- NaBC (P63/mmc), -1.5% biaxial strain in the (0001) plane: PET-OMat-S (machine-learned potential) energy relative to the unstrained cell 7.662 meV/atom, mean in-plane stress, positive in tension -8.831 GPa
- c-trizirconium tetranitride (I-43d): LDA formation energy -1.96 eV/atom